Computed values

Ag3CuAl2 (P3m1), Zn substituting for Al (site 2 of 2), 1 in 8 by r2SCAN -> lattice constant a 2.866 Å, c-axis length 13.35 Å, average distance from the impurity site to the 12 nearest atoms 2.814 Å, lattice volume change on a per-atom basis -0.410 %
AlIn8As9 (R3m), far pair by HSE06 -> lattice constant a 12.83 Å, c-axis length 21.05 Å, closest separation of the Al atom pair 7.020 Å
tetragonal Zn5SSe2Te2 (I-4m2, #119), Au on the Zn site (next to 4 Te), 1 out of 15 by r2SCAN -> lattice constant a 4.084 Å, c-axis length 29.21 Å, average distance from the impurity site to the 4 nearest atoms 2.684 Å, lattice volume change on a per-atom basis 0.398 %
Ti4TaRu (C2/m), Hf substituting for Ti (next to 1 Ru), 1 in 24 by r2SCAN -> lattice constant a 9.543 Å, b 4.520 Å, c-axis length 5.551 Å, average distance from the dopant site to its nearest neighbor 2.602 Å, lattice volume change on a per-atom basis 0.839 %